First-principles data

formula & symmetry & case & method & nearest-neighbour Zr–P distance, charge state +1 [Å] & displacement of Zr from the lattice site in charge state +1 [Å] & nearest-neighbour Zr–P distance, charge state 0 [Å] & displacement of Zr from the lattice site in charge state 0 [Å] \\
\hline
zinc-blende InP & F-43m, no. 216 & zirconium-for-indium substitution ($\mathrm{Zr_{In}}$) & r2SCAN+rVV10 & 2.55 & 0.10 & 2.53 & 0.07 \\